crystal  system  functional  remark  integrated IR absorption intensity per cell, polarised along the surface normal [km/mol]
SiO2(101) (α-cristobalite, 4.9 single silanols/nm²)  band of the Si-O stretch of OH bonded to Si (mixed with the bend of OH bonded to Si; motion of the slab's own bonds; the higher in wavenumber of 2 such; one mode per cell) at the reacting site after the step O-SiMe3* + MoO2Cl2 → O-MoO2Cl* + SiMe3Cl (earlier: SiMe3(NMe2) binds at O-H and loses NMe2 as HNMe2), A_cell = 1.6 nm²  r²SCAN+rVV10  not checked against measurements; the product may have lower forms  0.0
otherwise H-covered Si(001)-2×1  band of the symmetric B-H stretch of BH2 bonded to two Si (one mode per cell) at the reacting site after the step BH3(g) → BH2* + H* (at neighbouring atoms of two dimers in one row (bare Si and bare Si)), 2.4 nm² cell  PBEsol  not checked against measurements; the product may have lower forms  2.2